Computed values

When B_Si at the coincidence-site-lattice interface between Si-terminated NiSi2(111) and N-terminated TiN(111) (solute coverage 1 atom per 0.88 nm², 7:12 coincidence cell, 10.9° rotation, TiN strained -2.8% and -2.8%) is calculated with GGA-PBEsol (remark: the same calculation in r2SCAN missed its lab check; an idealized interface, with no sites tried inside the TiN; the conductor would break within itself first; the fracture surfaces are metastable), the solute-induced change in the work of separation per solute atom in the Rice-Wang model, solute on the NiSi2 side after fracture (negative = embrittling) is -0.31 eV.
When the reaction N2H4 → NHNH2* + H* (dissociative adsorption) on bare anatase TiO2(101) (1.16 nm² cell) is calculated with HSE06-D3(BJ)//r2SCAN+rVV10 (remark: not checked against measurements), the E_ads before reaction (negative = bound) is -1.43 eV, the product energy relative to the isolated reactants is -0.45 eV and the reaction energy referenced to the separated reactants, for the most favourable site found is -0.64 eV.
We ran GGA-PBEsol on the band of the rock of CH3 bonded to Si (mixed with the Si-O stretch of OH bonded to Si; the highest in wavenumber of 3 such; 3 modes per cell) at the reacting site after the step O-H* + SiMe3(NMe2) → O-SiMe3* + HNMe2 on 4H-SiC(0001):OH (1 OH per top Si) (computational cell 1.0 nm² in area) (remark: not checked against measurements; an idealized termination; the product may have lower forms; rough, from few k-points) and found that its I_IR per cell (in-plane, x + y) is 170 km/mol.
We ran HSE06 on r2SCAN geometries on an O atom (bonded to 2 In and 1 Ga; 3.32 Å from the defect) at an O vacancy holding two H (charge +2; as one H on metal and a hydroxyl; the missing O was bonded to 1 In and 2 Ga; nearest metals Ga at 1.8 Å, In at 2.2 Å, Ga at 2.5 Å, Ga at 3.4 Å and Ga at 3.8 Å) in a-InGaZnO (In:Ga:Zn = 2:3:1) (remark: such values missed their lab check; a learned potential made the glass; the sign means little, as η is near 1) and found that its ¹⁷O quadrupolar coupling constant C_Q is 3.55 MHz.